Computed values

Formula  Space group  Case  Method  Remark  Result
atomic B on the Si-terminated hexagonal MoSi2(10-11) surface  -  B at its most stable site, 1.4 atoms/nm²  rev-vdW-DF2  -  lowest of the three vibrational frequencies of B (host atoms fixed) 356 cm^-1; wavenumber ν̃ of the second highest of three localised boron vibrations in a static lattice 590 cm^-1; highest of the three vibrational frequencies of B (host atoms fixed) 768 cm^-1
0.25 ML O(hcp)/Ru(0001)-(2×2)  -  surface Ru atom (bonded to 9 Ru, and to I of the adsorbate; 1.2 Å below the adsorbate-free surface's top heavy atom) beside intact adsorbed HI, surface coverage 0.99 nm⁻²  r²SCAN ΔSCF on r²SCAN+rVV10 geometries  its lab check passed, but had no case like this; at best metastable, as a reacted form is lower  Ru 3d5/2 core-level binding energy relative to EF (calibrated against one experimental peak) 279.59 eV; Ru 3d5/2 CLS relative to the substrate component -0.41 eV; initial-state term of ΔEB(Ru 3d5/2) relative to the substrate line -0.40 eV; core-hole screening contribution to the Ru 3d5/2 BE shift relative to the substrate signal -0.01 eV
a-In–Ga–Zn–O with cation ratio In:Ga:Zn = 1:1:2  -  Zn atom (neighbours O at 1.94, 1.96 and 1.98 Å; nearest metal Zn at 2.64 Å; 1.86 Å from the defect) with the most spin in its sphere at an O vacancy with one H 2.1 Å away (charge 0; as H on metal; the missing O was bonded to 1 In, 1 Ga and 2 Zn; the metals nearest to the vacant site are Zn at 1.6 Å, Zn at 1.9 Å, In at 2.2 Å, Ga at 3.0 Å and Ga at 3.5 Å)  r2SCAN  a learned potential made the glass; it may ionize in a larger cell; this form is never the stable one in HSE06  Ns↑ − Ns↓ in the atom's PAW sphere 0.055 electrons; p-projected spin density integrated over the atomic PAW sphere 0.054 electrons; local d spin magnetization in the PAW sphere 0.008 electrons
amorphous Ga-Zn oxide (Ga:Zn = 5:1)  -  O atom (neighbours Ga at 1.81 Å (which has 4 O), Ga at 1.90 Å (3 O), Zn at 1.96 Å (4 O); 3.1 Å from the defect) at an O vacancy (charge 0; the missing O was bonded to 3 Ga; nearest metals Ga at 1.5 Å, Ga at 1.5 Å, Ga at 2.4 Å, Ga at 2.9 Å and Ga at 3.3 Å)  HSE06 on r²SCAN geometries  such values missed their lab check; a learned potential made the glass  ¹⁷O quadrupole coupling C_Q (eQV_zz/h) 5.59 MHz; quadrupolar asymmetry parameter ηQ 0.38
lone niobium atom on a free-standing one-layer 1H-WSe2 membrane with a small pore of two neighbouring missing Se columns  -  in its adsorbed configuration  r²SCAN+rVV10  this method missed its lab check  vertical distance from the sheet midplane 1.67 Å
single Hf atom adsorbed on Mg(0001)  -  -  transition-state theory on PBEsol with r²SCAN+rVV10's prefactor  the same calculation in r2SCAN+rVV10 missed its lab check on barriers; a lower site may have been missed; the adatom is partly embedded, or the surface buckles under it; only a scale, as the barrier is under 3 kT  k_hop per path along the easiest direction (T = 250 °C) 6.9e+10 s⁻¹; k_hop per path along the easiest direction (T = 400 °C) 1.3e+11 s⁻¹
a 4-layer stack of MoSi2N4 in AbBcBbA BcCaCcB CaAbAaC BcCaCcB stacking  -  sites lettered from the bottom, anions in capitals  HSE06 on r²SCAN+rVV10 geometries  not checked against measurements  mean electrostatic potential at the atomic positions in layer 2 referenced to that in layer 1 (bottom layer counted first) 128.8 mV; mean electrostatic potential at the atomic positions in layer 3 referenced to that in layer 2 (bottom layer counted first) 125.0 mV; mean electrostatic potential at the atomic positions in layer 4 referenced to that in layer 3 (bottom layer counted first) -125.6 mV
ZrHfO4  Pc  Ga_Hf–v_O, polar orthorhombic phase, Hf and Zr in alternate (001) planes, charge +2, spin 1/2, on the O site with 2 Hf and 1 Zr at a mean 2.11 Å, about C1 symmetry, nucleus: O with 2 Zr at 2.13 to 2.45 Å and 2 Hf at 2.18 to 2.25 Å, 2.79 Å from the atom with the most spin  r²SCAN on HSE06 geometries  in a test radical the isotropic part was over 25% off the all-electron value  ¹⁷O Fermi contact term -8.10 MHz; ¹⁷O dipolar hyperfine coupling T (A∥ = a_iso + 2T) -6.99 MHz
amorphous In-Ga-Zn oxide (In:Ga:Zn = 4:1:1)  -  Ga atom (bonded to 4 O; 3.73 Å from the defect) at an O vacancy holding one H (charge +1; as H on metal; the missing O was bonded to 2 In and 1 Ga; nearest metals Ga at 1.7 Å, In at 2.4 Å, In at 2.6 Å, In at 3.3 Å and In at 3.6 Å)  r2SCAN  not checked against measurements; a learned potential made the glass; without the cell's charged background, about 0.2 eV higher per unit of positive charge; with the core hole its sign may differ  Ga 1s BE shift (initial state only) vs. mean Ga BE of the defect-free film -0.27 eV; initial-state Ga 1s core-level shift (CLS) from the same atom's binding energy in the pristine structure 0.10 eV
alpha-AlF3  R-3c  interstitial Ag  HSE06  a lower state may be missing; the carriers may be the host's own; a charge may not be stable; a further charge may be stable; this method missed its lab check  highest stable defect charge state 2 e
[Hg(C2H8N2)2]2+ cation in aqueous media  -  roughly tetrahedral, singlet, ligand bound by 4 amine N; ligand, in any protonation state: ethylenediamine  B3LYP-D4/C-PCM with 12 explicit outer waters  -  average distance from mercury to the coordinated amino nitrogen 2.323 Å; number of hydrogen bonds donated to outer-sphere water molecules 6; no. of H-bonds accepted from outer H₂O 0.00
In at the bcc Mo Σ11 (113)[1-10] symmetric tilt boundary  -  solute on the Mo site 1.7 Å away from the interface plane, boundary area of 0.99 nm² per solute atom  r2SCAN  this method missed its lab check  E_seg relative to a substitutional site in bulk Mo (negative if bound) -0.27 eV
β-phase Ga2O3 (C2/m) at a doping level of 3.2×10²¹ cm⁻³ (P substituting for 8.33% of the Ga atoms)  -  periodic supercell, dopant charge state q = 0, site next to 4 O, undoped r2SCAN cell parameters, site point group m, SOC not included  HSE06 on r²SCAN geometries  not checked against measurements; another form is close in energy, and other methods may prefer it  calculated band centre of the second-lowest impurity band in the band gap above the VBM 2.14 eV; calculated bottom of the second-lowest impurity band in the gap above the valence band edge 1.81 eV; calculated second-lowest in-gap impurity-band top, E − E_VBM 2.30 eV; occupancy of the second-lowest band of impurity states in the forbidden gap 100 %; second-lowest in-gap impurity-band weight on P 33 %; share of the second-lowest impurity band in the gap residing on P's neighboring atoms 27 %
Mo2C  Pbcn  Zn migration by the vacancy mechanism, on Mo's site, paired with a vacancy of Mo, axes a < c < b, rich limits set by the pure elements or spontaneous vacancies, ignoring other compounds  PBEsol on r²SCAN geometries  the same calculation in r2SCAN missed its lab check; diffusion in real samples may be far faster  activation energy of diffusion with equilibrium vacancies, Mo-rich 5.58 eV; activation energy of diffusion with equilibrium vacancies, C-rich 5.27 eV
the gas-phase dissociation WOF4(AsH3) → WOF3(AsH3) + F  -  -  CCSD(T)//ωB97X-D3(BJ)  not checked against measurements; some of this molecule's thresholds have a large triples correction  dissociation energy at 0 K 5.12 eV
anatase (TiO2)  -  Co_Ti defect, charge 0, spin 1/2, about C2v symmetry, nucleus: O with 1 Co at 1.77 Å and 2 Ti at 2.00 Å, 1.77 Å from the atom with the most spin  PBEsol on HSE06 geometries  a lower, rearranged state exists  ¹⁷O Fermi contact term -7.76 MHz; ¹⁷O dipolar hyperfine coupling T (A∥ = a_iso + 2T) -33.1 MHz; ¹⁷O CQ -3.16 MHz; local spin population from Voronoi analysis 0.202 electrons
amorphous SiO2 with 4.1 OH per nm²  -  band of the O-H stretch of hydrogen-bonded OH bonded to Si (the 2nd highest in wavenumber of 3 such; one mode per cell) at the reacting site after the step O-H* + SiMe3(OEt) → O-SiMe2(OEt)* + CH4, 1.5 nm² cell  rev-vdW-DF2  such values missed their lab check in r2SCAN+rVV10; one small patch, and a learned potential made the glass; the product may have lower forms  harmonic frequency 3221 cm^-1
hafnon (HfSiO4)  -  Al_Si–Ti_Hf, charge +1, spin 1, about C1 symmetry, nucleus: Si with 4 O at 1.60 to 1.65 Å, 3.47 Å from the atom with the most spin  DD-PBE0 on HSE06 geometries  the isotropic part lacks core polarization  ²⁹Si isotropic hyperfine coupling constant 7.32 MHz; anisotropic HF interaction constant b for ²⁹Si (defined by A∥ = a + 2b) 0.28 MHz
amorphous In-Zn-O with In:Zn = 1:3  -  O atom (neighbours Zn at 1.95 Å (which has 5 O), Zn at 2.00 Å (4 O), In at 2.11 Å (5 O), In at 2.28 Å (5 O); 3.44 Å from the defect) at an O vacancy holding one H (charge -1; as H on metal; the missing O was bonded to 1 In and 3 Zn; nearest metals Zn at 1.9 Å, Zn at 2.0 Å, Zn at 2.1 Å, In at 2.2 Å and Zn at 3.1 Å)  r²SCAN ΔSCF  not checked against measurements; a learned potential made the glass; it may ionize in a larger cell; metals trap two of the electrons, and in HSE06 such forms are almost never as stable as charge +1; without the cell's charged background, about 0.2 eV higher per unit of positive charge  ΔEB(O 1s) with respect to the pristine-film O average -0.40 eV
wurtzite AlN  -  Li_Al–H_i, charge 0, spin 1/2, about Cs symmetry, nucleus: N with 4 Al at 1.88 to 1.90 Å, 2.9 Å from the atom with the most spin, mean of 2 alike  HSE06  -  nitrogen-14 hyperfine interaction tensor eigenvalue closest to zero 0.27 MHz; ¹⁴N A-tensor eigenvalue of intermediate magnitude 0.28 MHz; largest-magnitude principal value of the ¹⁴N hyperfine tensor 7.95 MHz; core-polarization contribution to the ¹⁴N isotropic hyperfine coupling constant -2.39 MHz
ZrSiO4  I41/amd  P on Si's site, charge 0, spin 1/2, about Cs symmetry, nucleus: O with 1 Si at 1.61 Å and 2 Zr at 2.19 to 2.21 Å, 2.21 Å from the atom with the most spin, mean of 2 alike  r²SCAN on HSE06 geometries  this charge is never the stable one; in a test radical the isotropic part was over 25% off the all-electron value  ¹⁷O Fermi contact term 1.89 MHz; ¹⁷O dipolar hyperfine coupling T (A∥ = a_iso + 2T) -1.07 MHz
a-In–Ga–Zn–O with cation ratio In:Ga:Zn = 1:3:2  -  O atom (bonded to 1 In and 2 Ga; 3.30 Å from the defect) at an O vacancy (charge 0; the missing O was bonded to 2 In and 1 Ga; nearest metals In at 1.3 Å, In at 1.8 Å, Ga at 2.9 Å, Zn at 3.3 Å and Zn at 3.5 Å)  r2SCAN  not checked against measurements; a learned potential made the glass; with the core hole its sign may differ  O 1s BE shift (initial state only) vs. mean O BE of the defect-free film -0.18 eV; initial-state O 1s core-level shift (CLS) from the same atom's binding energy in the pristine structure -0.22 eV
rearranged a-Si3N4 with F and NH, loaded with 6.9 adsorbed HF per nm²  -  simulation cell with a 1.16 nm² cross-section parallel to the surface  r²SCAN+rVV10  a rebuilt layer, which a real surface needn't reach; from a provisional projection; one patch of a glass that a learned potential made  ⟨ICOHP⟩ of intact N–Si back bonds, before modification, surface N sites taking up 1 added H -7.90 eV; mean ICOHP of the intact N–Si back bonds after modification, for surface N bonded to 1 added H -8.52 eV
InGaZnO4 in the amorphous state  -  reaction Zn-O + HCl → Zn-Cl + H-O of one molecule with one Zn-O bond, final (product) state at a representative Zn–O bond (1.98 Å), attacked Zn environment 4 O, leaving O environment 3 Zn + 1 In at 86°, 109° and 114° to the bond  r²SCAN+rVV10  a learned potential made the glass; other bonds change too; the molecule falls apart with no barrier; the attacked bond doesn't fully break  Bader effective charge of the Zn being attacked 1.30 e; atoms-in-molecules (AIM) net charge of the leaving oxygen -1.30 e; Bader charge on the Cl atom of the molecule -0.65 e; Bader charge of the transferred hydrogen 0.64 e
amorphous In-Ga-O with In:Ga = 3:1  -  O atom (bonded to 3 In and 1 Ga; 3.11 Å from the defect) at interstitial H (charge -1; as a hydroxyl; nearest metals Ga at 2.3 Å, Ga at 2.4 Å, In at 2.8 Å, In at 3.0 Å and In at 3.1 Å)  LAK on r²SCAN geometries  such values missed their lab check; a learned potential made the glass; it may ionize in a larger cell; metals trap two of the electrons, and in HSE06 such forms are almost never as stable as charge +1  ¹⁷O quadrupole coupling C_Q (eQV_zz/h) 2.09 MHz
(Zn, W):Hf0.5Zr0.5O2, antipolar orthorhombic Pbca, Zn/(all cations) = 3.12%, W/(all cations) = 3.12%  -  cell and ions relaxed to zero stress, single Hf15Zr15ZnWO64 SQS cell  r²SCAN+rVV10  not checked against measurements  pseudocubic short-axis length 5.004 Å; intermediate pseudocubic lattice parameter 5.061 Å; longest pseudocubic axis 5.228 Å
H3PO4-assisted hydrolysis of the Ge–Ge bond in the germanium cluster model Ge(OH)3-GeH3 in aqueous solution  -  explicit solvation by 3 further H2O, 1 mol dm⁻³ etchant, by an associative mechanism  PBE0-D3(BJ)/SMD//B3LYP-D4  this method missed its lab check  Gibbs free energy of the reactant complex relative to the separated reactants at 25 °C 15.2 kJ/mol; relative free energy ΔG of the adduct IM1 at 25 °C (separated reactants taken as zero) 48.0 kJ/mol; Gibbs free energy of TS2 (Ge–O bond formation with H transfer) relative to the separated reactants at 25 °C 102.5 kJ/mol; relative Gibbs energy of the adduct INT2 (25 °C, separated reactants as zero) 99.9 kJ/mol; G(TS3, Ge-O breaking) − ΣG(isolated reactants) at 25 °C 123.3 kJ/mol; ΔG(separated reactants → adduct IM3) at 25 °C 54.9 kJ/mol
amorphous Ga-Zn oxide (Ga:Zn = 1:2)  -  Zn atom (bonded to 4 O; 3.58 Å from the defect) at an O vacancy holding one H (charge -1; as H on metal; the missing O was bonded to 1 Ga and 2 Zn; nearest metals Zn at 1.3 Å, Zn at 2.0 Å, Ga at 2.7 Å, Ga at 3.2 Å and Ga at 3.4 Å)  HSE06 on r²SCAN geometries  such values missed their lab check; a learned potential made the glass; metals trap two of the electrons, and in HSE06 such forms are almost never as stable as charge +1  zinc-67 quadrupolar coupling C_Q -19.8 MHz
monoclinic ZrO2  -  C_O–Ti_Zr, charge +1, spin 1/2, on the O site with 3 Zr at a mean 2.09 Å, about C1 symmetry, nucleus: O with 2 Zr at 2.01 to 2.03 Å and 1 Ti at 2.28 Å, 2.61 Å from the atom with the most spin  HSE06  this charge is never the stable one  p-projected spin magnetization within the atom's PAW sphere 0.022 electrons
the aqueous cleavage of the Ga-As bond of Ga(OH)2(H2O)-AsH2 (a cluster model of GaAs) by H2SO4  -  3 further explicit waters, etchant at 1 mol/L, its parts already together, a path on which the metal first binds the new group  r²SCAN-D4/SMD//B3LYP-D4  this method missed its lab check; includes the metal's uptake of water; the metal may hold too few waters  product-complex free energy at 25 °C, referenced to the free reactants -50.3 kJ/mol
single Ti impurity in carbon-doped silicon oxide (SiCOH) with 25% CH2 bridging  -  charge state q = +3, electron chemical potential at midgap, average over the cells' most stable sites  PBEsol on r²SCAN geometries  not checked against measurements; the glass is a bond-switching model  E_sol vs. bulk Ti 5.97 eV; solution energy (atomic Ti reference) 0.14 eV
reaction Co(Me-amd)2(g) + 5/4 SiH4(g) → Co(s) + 5/4 [CH3][N]1[SiH]2[N]([CH3])[C]12[CH3](g) + 3/2 CH2NH(g) + 3/2 CH4(g)  -  Me-amd: N,N'-dimethylacetamidinate  optB88-vdW//rev-vdW-DF2  this method missed its lab check, putting depositions too far uphill  electronic contribution to the reaction energy -0.21 eV; reaction free energy at 200 °C with each gas at 1 bar -1.56 eV; reaction free energy at 300 °C with each gas at 1 bar -1.86 eV; reaction free energy at 400 °C with each gas at 1 bar -2.15 eV